DFT (r2SCAN) gives HoPtSb (space group F-43m, no. 216) an electron effective mass of 0.07 electron masses. r2SCAN+rVV10 predicts that C6H16B10 (space group P-1, no. 2) has an electron effective mass of 2.00 electron masses. DFT (r2SCAN) predicts that Ba3Ta6Si4O26 (space group P-62m, no. 189) has an electron effective mass of 1.20 electron masses. DFT (r2SCAN) predicts that Ag2Zr3OF12 (space group R-3m, no. 166) has an electron effective mass of 0.93 electron masses. r2SCAN+U gives SrBe2MnF8 (space group C2/m, no. 12) an electron effective mass of 0.61 electron masses. DFT (r2SCAN) gives Ca2LaTaO6 (space group R-3, no. 148) an electron effective mass of 0.86 electron masses. r2SCAN+rVV10 predicts that CsY5S8 (space group C2/m) has an electron effective mass of 0.71 electron masses. r2SCAN+rVV10 gives GeAsTe (space group Pnna, no. 52) an electron effective mass of 0.57 electron masses. r2SCAN+rVV10 gives AgScP2S6 (space group P-31c) an electron effective mass of 3.10 electron masses. r2SCAN+rVV10 predicts that C30H22F10N2O4 (space group P-1, no. 2) has an electron effective mass of 16.00 electron masses. DFT (r2SCAN) predicts that CaBi2ScO6 (space group R3) has an electron effective mass of 1.10 electron masses. DFT (r2SCAN) predicts that Sr5Ta4O15 (space group P-3c1) has an electron effective mass of 1.40 electron masses.